Computed values

Task: estimate the HSE06 hybrid DFT result for the point defect Ga_{Al}⁰ in Ga₂Al in P4/mmm, No. 123 (supercell size: 54 atoms, chemical potential limit: Ga-rich) (remark: doubtful: it includes the strain energy of another functional's geometry).
Answer: E_form 0.38 eV

Q: What does r2SCAN meta-GGA give for the point defect Liᵢ⁰ in inverse spinel nickel aluminum oxide in Imma, No. 74 (supercell size: 28 atoms, reference: pure elements)?
A: The E_form is 1.83 eV.

Q: What does HSE06 hybrid DFT give for the point defect V_{Hg}⁰ in BaHg₂ in Imma, No. 74 (supercell size: 24 atoms, chemical potential limit: Ba-rich) (remark: doubtful: it includes the strain energy of another functional's geometry)?
A: The E_form is 0.21 eV.

Task: estimate the HSE06 hybrid DFT result for the point defect Inᵢ⁰ in indium(III) arsenide in P4₂/mnm, No. 136 (supercell size: 32 atoms, chemical potential limit: In-rich) (remark: doubtful: it includes the strain energy of another functional's geometry).
Answer: E_form 2.05 eV

Q: What does HSE06 hybrid DFT give for the point defect V_{N}⁰ in Zr₆C₃N₂ in C2/m, No. 12 (supercell size: 33 atoms, reference: pure elements) (remark: doubtful: it includes the strain energy of another functional's geometry)?
A: The E_form is 3.72 eV.

Task: estimate the DFT (PBEsol) result for the point defect Vac_{Lu}⁰ in LuVNO in P4/mmm, No. 123 (supercell size: 32 atoms, reference: pure elements) (remark: doubtful: two programs disagree under PBEsol).
Answer: E_form 4.80 eV

Q: What does r²SCAN+rVV10 give for a neutral H vacancy (site 3 of 4) in H4MnPO5F in P-1 (24-atom cell, from the pure elements)?
A: The E_form is 1.45 eV.

Q: What does SevenNet-0 (machine-learned potential) give for the point defect Ag_{Se}⁰ in Ag₃AsSe₄ in P-43m, No. 215 (supercell size: 32 atoms, reference: pure elements)?
A: The E_form is 0.64 eV.

Task: estimate the MACE-MPA-0+D3(BJ) (machine-learned potential) result for a neutral Mg vacancy (site 2 of 2) in MgZn2O3 in Pm (24-atom cell, from the pure elements).
Answer: E_form 7.71 eV

Task: estimate the DFT (PBEsol) result for a neutral Cu-on-Pd antisite in PdCu2 in I4/mmm (27-atom cell, Pd-rich).
Answer: E_form 0.50 eV

Q: What does MACE-MPA-0 (machine-learned potential) give for a neutral H interstitial in Cs2LaLuS4 in P-3m1 (32-atom cell, from the pure elements)?
A: The E_form is 1.00 eV.

Q: What does rVV10 give for the point defect V_{In}⁰ in YInSe₃ in P3m1, No. 156 (supercell size: 35 atoms, reference: pure elements) (remark: doubtful)?
A: The E_form is 3.41 eV.